First-principles data

PBEsol+D4 predicts that MgCdAl4O8 (F-43m) has a mean electron mass of 0.34 electron masses.
PET-OMat-S (machine-learned potential) gives AuGeAs (P3m1, trigonal) (remark: doubtful: it relaxed to a cell whose proportions differ from the given one's by over 8%) an energy of formation of 0.10 eV per atom.
HSE06 gives BeInAlTe$_{4}$ (I$\bar{4}$, tetragonal) a computed band gap of 1.45 eV.
r2SCAN gives NbVMn$_{2}$ (Fm$\bar{3}$m, cubic) (in the NbVMo$_{2}$ lattice) (remark: doubtful) a mean distance to the nearest neighbour of 2.723 Å and a mean distance from the Mn site to its 8 nearest neighbours of 2.723 Å.
r2SCAN predicts that ordered Y$_{3}$ZnAl$_{0.5}$In$_{1.5}$ (I4mm, tetragonal) has an energy of formation of -0.53 eV per atom.
PBEsol+DMFT predicts that LiNbO2 (R3m) has a largest lasting moment of a d shell in the paramagnet of 0.052 μB and a largest instantaneous moment of a d shell of 1.512 μB.
r2SCAN+SOC gives Ti$_{2}$Li (I4/mmm, tetragonal) a volume of 18.5 Å³ per atom.
PET-OMAD-S (machine-learned potential) predicts that Mg2ScPd3 (P4/mmm) has an energy of formation of -0.78 eV per atom.
HSE06 predicts that Ti$_{6}$CN$_{5}$ (P$\bar{3}$1m, trigonal) has an energy of formation of -1.58 eV per atom.
r2SCAN gives SiGe2 (C2221) a mean distance from Si to its 4 nearest neighbours of 2.435 Å.
HSE06 gives Sc3PdAl3Si2 (P-62m) (remark: doubtful: it includes the strain energy of another functional's geometry) an energy of formation of -0.89 eV per atom.
HSE06 gives Mg2VO3 (Immm) a hole mass (harmonic mean over directions) of 3.497 m_e and a largest spin moment on one atom of 2.337 μB.